{"formula": "Ir2 Si1", "sg": "I4/mmm, no. 139", "case": "at the lattice parameters of Pt₂Si", "xc": "TPSS", "mean density of states in a window of roughly ±0.2 eV centred on EF [states/eV per atom]": 0.832, "average vF [10⁵ m/s]": 6.411}
{"formula": "Co2 O1", "sg": "P3̄1m, no. 162", "xc": "DFT-r2SCAN", "mean density of states in a window of roughly ±0.2 eV centred on EF [states/eV per atom]": 0.743, "spin polarization near the Fermi level [%]": -85.32, "maximum local spin moment [Bohr magnetons]": 2.157}
{"formula": "Al1 Ca5 In4", "sg": "P4/mmm, no. 123", "xc": "DFT (LDA)", "mean density of states in a window of roughly ±0.2 eV centred on EF [states/eV per atom]": 0.468}
{"formula": "Ba1 Hg2 Sb2 Sr1", "sg": "P3̄m1, no. 164", "case": "P = 6 GPa", "xc": "WC", "mean density of states in a window of roughly ±0.2 eV centred on EF [states/eV per atom]": 0.307}
{"formula": "Ni7Hg", "sg": "Fm-3m", "xc": "DFT-PBEsol", "mean density of states in a window of roughly ±0.2 eV centred on EF [states/eV per atom]": 1.442, "spin polarization near the Fermi level [%]": -71.77, "G_Hill [GPa]": 85.52, "modulus of elasticity (Hill average) [GPa]": 225.2, "single-crystal elastic constant C11 [GPa]": 272.2, "single-crystal elastic constant C12 [GPa]": 170.7}
{"formula": "Cd4Pd2GaAl", "sg": "P-6m2", "case": "-2.4% biaxial strain in the (0001) plane", "xc": "r2SCAN-L", "mean density of states in a window of roughly ±0.2 eV centred on EF [states/eV per atom]": 0.210, "direction-averaged in-plane stress σip (positive for tension) [GPa]": -4.979}
{"formula": "Fe1 Ni4 Pt1", "sg": "Cmmm, no. 65", "case": "+4.5% biaxial strain parallel to (100)", "xc": "DFT-r2SCAN", "mean density of states in a window of roughly ±0.2 eV centred on EF [states/eV per atom]": 0.793, "spin polarization near the Fermi level [%]": -62.06, "maximum local spin moment [Bohr magnetons]": 3.276, "energy relative to the unstrained structure [meV per atom]": 30.83, "direction-averaged in-plane stress σip (positive for tension) [GPa]": 8.528}
{"formula": "Ta5W4Mo", "sg": "P4/mmm", "case": "-3% uniaxial strain along [110]", "xc": "DFT-r2SCAN", "mean density of states in a window of roughly ±0.2 eV centred on EF [states/eV per atom]": 0.637, "uniaxial stress σ (positive in tension) [GPa]": -7.279}
{"formula": "Ag5 Cu2", "sg": "I4/mmm, no. 139", "xc": "DFT-r2SCAN", "mean density of states in a window of roughly ±0.2 eV centred on EF [states/eV per atom]": 0.272, "G_Hill [GPa]": 32.30, "modulus of elasticity (Hill average) [GPa]": 88.55, "single-crystal elastic constant C11 [GPa]": 157.5, "single-crystal elastic constant C12 [GPa]": 76.25, "single-crystal elastic constant C13 [GPa]": 107.7}
{"formula": "Ba1 La1 Ni1 O6 Ru1", "sg": "I4̄, no. 82", "xc": "DFT-PBEsol", "remark": "doubtful: a missing or small moment may come from starting with too little spin, or none", "mean density of states in a window of roughly ±0.2 eV centred on EF [states/eV per atom]": 0.924, "spin polarization near the Fermi level [%]": 2.01, "maximum local spin moment [Bohr magnetons]": 1.203}
{"formula": "W2PtAl3", "sg": "R-3m", "xc": "DFT (LDA)", "mean density of states in a window of roughly ±0.2 eV centred on EF [states/eV per atom]": 0.504}
{"formula": "Ca1 Cu1 Ru1 Si2", "sg": "I4̄m2, no. 119", "case": "under biaxial strain of -1.5% in the (001) plane, other dimensions fixed", "xc": "DFT-r2SCAN", "mean density of states in a window of roughly ±0.2 eV centred on EF [states/eV per atom]": 0.514, "direction-averaged in-plane stress σip (positive for tension) [GPa]": -3.987}
{"formula": "1T-SiTe₂", "case": "uniaxial strain ε = -1.2% along [11̄00]", "xc": "HSE06+D3(BJ)", "remark": "doubtful: the k-mesh, or the interpolation on it, may be too coarse", "mean density of states in a window of roughly ±0.2 eV centred on EF [states/eV per atom]": 0.313}
{"formula": "Cu3SbS4", "sg": "P-43m", "case": "-1% biaxial strain in the (110) plane", "xc": "DFT-PBEsol", "mean density of states in a window of roughly ±0.2 eV centred on EF [states/eV per atom]": 0.469, "energy relative to the unstrained structure [meV per atom]": 0.742, "direction-averaged in-plane stress σip (positive for tension) [GPa]": -0.495}
{"formula": "C2 Se1 Sn1 Ti4", "sg": "P6̄m2, no. 187", "xc": "r2SCAN+rVV10", "mean density of states in a window of roughly ±0.2 eV centred on EF [states/eV per atom]": 0.431}
{"formula": "Au1 In2 Ir1 Mg4", "sg": "P6̄m2, no. 187", "xc": "vdW-DF-cx", "mean density of states in a window of roughly ±0.2 eV centred on EF [states/eV per atom]": 0.368}